crystal; space group; functional; remark; enthalpy of mixing ΔH_mix from the R3m end members CdZnSeTe and CdHgSeTe [meV/atom]
Cd4Hg3Se4Te4Zn; No. 8; HSE06; doubtful: it includes the strain energy of another functional's geometry; -3.351